## ZrGe2Si3O12 (P1)
r²SCAN results
remark: doubtful
hole mass (harmonic mean over directions): 7.221 m_e